Simulation summary

Within RPBE//rev-vdW-DF2, the reaction HN(CH3)2* → N(CH3)2* + H* on Al/Cu-terminated θ-CuAl2(101) (remark: not checked against measurements) is found to have a ΔE$_{rxn}$ (species adsorbed separately) of -0.06 eV.
The reaction O-H* + O-Mn(iPr-amd)* → (O)2Mn* + HiPr-amd (later ligand exchange; following O-H* + Mn(iPr-amd)2 → O-Mn(iPr-amd)* + HiPr-amd; the grafted Mn is bonded to one O and one OH of the surface; iPr-amd = N,N'-diisopropylacetamidinato) on amorphous SiO2 with 4.1 OH per nm² (1.45 nm² cell) was studied in r2SCAN+rVV10 (remark: not checked against measurements; one patch of a glass that a learned potential made), where its best-site reaction energy, products separated equals 0.98 eV.
The reaction Br* + H* → HBr (ligand's removal by adsorbed hydrogen; following HBr → Br* + H*) on bare Cu(111) (0.88 nm² cell) was studied in rev-vdW-DF2//r2SCAN+rVV10 (remark: not checked against measurements), where its reaction energy including product desorption equals 1.55 eV.
CHCCHC* dissociation to 2 CHC* on Ir(100) was studied in r2SCAN+rVV10//rev-vdW-DF2 (remark: not checked against measurements), where its ΔE$_{rxn}$ (species adsorbed separately) equals -0.32 eV.
Within RPBE//rev-vdW-DF2, the reaction Hf(N(CH3)2)3(NH3)(Cp)* → Hf(N(CH3)2)3(NH2)(Cp)* + H* on Hf/N-terminated HfN(100) (remark: this method puts whole depositions too far uphill) is found to have a ΔE$_{rxn}$ (species adsorbed separately) of -1.35 eV.
Within r2SCAN+rVV10, the reaction C2H5* + H* → C2H6(g) (recombinative desorption) at two bonded surface atoms (In-C2H5 and P-H) on otherwise clean 2×2 reconstruction of the InP(111)A face (cell cross-section 1.80 nm² parallel to the surface) (remark: not checked against measurements) is found to have a reaction energy including product desorption of -0.28 eV, a reaction energy to the adsorbed products, before desorption of -0.53 eV and an energy needed to release the adsorbed product into the gas phase of 0.25 eV.
AlF$_{2}$I* → AlF$_{2}$* + I* over the clean Al-terminated D023-ZrAl$_{3}$(110) surface was studied in RPBE//rev-vdW-DF2 (remark: this method puts whole depositions too far uphill), where its ΔE$_{rxn}$ (species adsorbed separately) equals -0.06 eV.
Within optB88-vdW//rev-vdW-DF2, the elementary step CH$_{3}$CH* + * → CH$_{2}$CH* + H* on Rh(100) (remark: not checked against measurements) is found to have a ΔE$_{rxn}$ (species adsorbed separately) of -0.27 eV.
the O-elimination step cyclo[C(CH$_{3}$)(O)CHCHCHCH]* → (MeCp)* + O* on a Pt(111) slab was studied in RPBE//rev-vdW-DF2 (remark: not checked against measurements), where its ΔE$_{rxn}$ (species adsorbed separately) equals 0.03 eV.
The ligand transfer F* + AlCl(CH3)2 → CH3* + AlFCl(CH3), which hands CH3 to a top Al atom (originally bonded to 6 F; already with 1 CH3 in place of as many F) on α-AlF3(01-12) at its sixfold site (1.92 nm² cell) was studied in r2SCAN+rVV10 (remark: not checked against measurements; the product has a lower form), where its ΔE$_{r}$ from isolated reactants to desorbed products equals 2.18 eV and its energy of the desorbed gaseous product relative to its adsorbed state equals 2.71 eV.
The reaction Sn-O + H2 → Sn-H + H-O of one molecule with one Sn-O bond in ZnSnO$_{3}$ in non-crystalline form (for a single typical 2.18 Å bond, target Sn 6-fold coordinated by O, leaving O attached to 1 Zn and 2 Sn at 96° and 118° to the bond) was studied in PBE0-D3(BJ) on r2SCAN+rVV10 geometries (remark: the same calculation in r2SCAN+rVV10 missed its lab check on reaction energies; a learned potential made the glass; the search is unsure in glasses with a metal; reducing the cations instead may be far more favourable; the molecule falls apart with no barrier), where its Δ$_{r}$E relative to the infinitely separated molecule and glass, negative if exoergic equals 1.14 eV.
Ni(tmeda)Cl$_{2}$* + Al(C$_{2}$H$_{5}$)$_{2}$* → Ni(tmeda)Cl* + Al(C$_{2}$H$_{5}$)$_{2}$Cl* on the Al-terminated Ni$_{2}$Al$_{3}$(10$\bar{1}$1) surface (tmeda: tetramethylethylenediamine) was studied in r2SCAN+rVV10//rev-vdW-DF2 (remark: this method puts whole depositions too far uphill), where its ΔE$_{rxn}$ (species adsorbed separately) equals -0.32 eV.
The etch step (*C)3Si• + Br2(g) → (*C)3SiBr + Br(g) (the dangling bond taking Br from Br2) on 4H-SiC(0001), with one H on each top Si atom (0.98 nm² cell) was studied in HSE06-D3(BJ)//r2SCAN+rVV10 with a CCSD(T) cluster correction (remark: not checked against measurements; on the hexagonally stacked one of this polytype's two terraces; without the halogen atom's spin-orbit coupling), where its relative energy of the separated products (separated reactants = 0) equals -2.32 eV and its ΔE$_{rxn}$ from isolated reactants to adsorbed products (before desorption) equals -2.48 eV.
The reaction La-O + HBr → La-Br + H-O of one molecule with one La-O bond in La$_{2}$O$_{3}$ in non-crystalline form (for one 2.48 Å bond chosen as representative, with 7 O around the La under attack and 4 La around the leaving O, at 93°, 98° and 103° to the bond) was studied in r2SCAN on r2SCAN+rVV10 geometries (remark: the same calculation in r2SCAN+rVV10 missed its lab check on reaction energies; a learned potential made the glass; other bonds change too; the search is unsure in glasses with a metal; the molecule falls apart with no barrier; the attacked bond doesn't fully break; includes a lasting rearrangement of the glass), where its Δ$_{r}$E relative to the infinitely separated molecule and glass, negative if exoergic equals -0.71 eV.
Within RPBE//rev-vdW-DF2, the reaction Ru(dmbd)(CO)3* + O* → Ru(CH3C(CH2)C(CH2)CH2)(CO)3* + OH* on Ru(10-15) (dmbd: 2,3-dimethylbutadiene) (remark: this method puts whole depositions too far uphill) is found to have a ΔE$_{rxn}$ (species adsorbed separately) of 0.53 eV.
SiCl$_{3}$OC(CH$_{3}$)(CHC(CH$_{3}$)(O))* → SiCl$_{2}$OC(CH$_{3}$)(CHC(CH$_{3}$)(O))* + Cl* on Co/Si-terminated CoSi$_{2}$(110) was studied in RPBE//rev-vdW-DF2 (remark: not checked against measurements; a lower, chelated state may have been missed), where its ΔE$_{rxn}$ (species adsorbed separately) equals -0.63 eV.
Within RPBE//r2SCAN+rVV10, the reaction O-GaMe2* + OH → O-GaMe(OH)* + Me (ligand's substitution by a radical; following O-H* + GaMe3 → O-GaMe2* + CH4; the grafted Ga is bonded to one O and one OH of the surface) on hydroxylated β-Ga$_{2}$O$_{3}$(010) with 5.8 terminal and 5.8 bridging OH/nm² (cell cross-section 1.37 nm² parallel to the surface) (remark: not checked against measurements) is found to have a reaction energy after desorption of the gaseous product, relative to the separated reactants of -1.53 eV, a reaction energy from separated reactants to separated products, best site found of -2.00 eV, an energy of reaction from isolated reactants to adsorbed products, before any product desorbs of -1.42 eV and an energy needed to release the adsorbed product into the gas phase of -0.11 eV.
The reaction Si-O + H2S → Si-SH + H-O of one molecule with one Si-O bond in fluorosilicate glass (SiOF) with 7% F (modelled as Si36F8O68) (at one 1.63 Å bond picked for a low product, with the attacked Si bonded to 4 O, and the leaving O to 2 Si at an angle of 128° to the bond) was studied in r2SCAN on r2SCAN+rVV10 geometries (remark: the same calculation in r2SCAN+rVV10 missed its lab check on reaction energies; the glass is a bond-switching model), where its Δ$_{r}$E relative to the infinitely separated molecule and glass, negative if exoergic equals 0.39 eV.
Within RPBE//rev-vdW-DF2, splitting of chemisorbed SiBrI$_{2}$ into adsorbed SiBrI and an iodine adatom on Si-terminated Mo$_{5}$Si$_{3}$(110) (remark: not checked against measurements) is found to have a ΔE$_{rxn}$ (species adsorbed separately) of -1.34 eV.
Within rev-vdW-DF2, the reaction SiBr$_{2}$CH$_{3}$* → CH$_{3}$* + SiBr$_{2}$* on Mo/Si-terminated tetragonal MoSi$_{2}$(110) (remark: not checked against measurements) is found to have a ΔE$_{rxn}$ (species adsorbed separately) of 0.51 eV.
adsorbed Al(CH$_{3}$)$_{2}$Cl splitting into adsorbed Al(CH$_{3}$)Cl and CH$_{3}$ on the η2-CuAl(001) slab (Al/Cu-terminated, axes b < c < a) was studied in RPBE//rev-vdW-DF2 (remark: this method puts whole depositions too far uphill), where its ΔE$_{rxn}$ (species adsorbed separately) equals -0.18 eV.
Within rev-vdW-DF2, the reaction Co(tmeda)Cl2* + O* → Co(CH3N(CH3)CH2CHN(CH3)CH3)Cl2* + OH* on Co(0001) (tmeda: tetramethylethylenediamine) (remark: this method puts whole depositions too far uphill; a bond is so stretched that an adsorbate may be little more than its pieces) is found to have a ΔE$_{rxn}$ (species adsorbed separately) of 1.16 eV.
The reaction SnH3* + H* → SnH2* + H2(g) (elimination from an adsorbed fragment; the group's H leaves with the other site's H) at the two atoms of one dimer (Ge-SnH3 and Ge-H) on 2×1-reconstructed Ge(001), otherwise H-terminated (cell cross-section 2.56 nm² parallel to the surface) was studied in rev-vdW-DF2//r2SCAN+rVV10 (remark: not checked against measurements), where its best-site reaction energy, products separated equals 0.68 eV.
The etch step (*N)2SiF2 + H(g) → (*N)SiHF2 + *N• (H• breaking the Si-N back bond, from the Si side; once the site has reacted with 1 HF) on amorphous Si3N4 with 4.3 F and 4.3 NH per nm² (at a site with one Si that starts bonded to F at 1.58, F at 1.58, N at 1.72 and N at 1.74 Å, whose 1.74 Å bond breaks, 1.16 nm² cell) was studied in HSE06-D3(BJ)//r2SCAN+rVV10 (remark: not checked against measurements; its edge-sharing tetrahedra may be unusually reactive; one patch of a glass that a learned potential made; one site of one small amorphous model; the surface is metastable, as it has a lower form), where its ΔE$_{rxn}$ from isolated reactants to product equals 0.16 eV.